MoOCl4 adsorbed on Si-H-terminated α-cristobalite SiO$_{2}$(101) (4.9 groups/nm²) (1.63 nm² cell) was studied in optB88-vdW//r2SCAN+rVV10 (remark: not checked against measurements), where its molecular adsorption energy (negative if bound) equals -0.63 eV.
Within rev-vdW-DF2//r2SCAN+rVV10, (ethylcyclopentadienyl)(pyrrolyl)ruthenium adsorbed on a full inhibitor layer of acetic acid (bound by AcOH → C2H3O2* + ½ H2; 7.6 per nm²), less one molecule per cell, on clean Ru(0001) surface (1.57 nm² cell) (remark: not checked against measurements) is found to have a molecular adsorption energy (negative if bound) of -0.52 eV.